At the r2SCAN+rVV10 shifted to the HSE06 gap level, LaYTe3 (space group Pnma) shows a n (E ∥ a, λ = 589 nm) of 3.75, a n (E ∥ b, λ = 589 nm) of 3.72 and a n (E ∥ c, λ = 589 nm) of 3.67.

According to r2SCAN+U, Li4FeW2SbO12 (space group P1) has an electron effective mass of 0.90 m_e.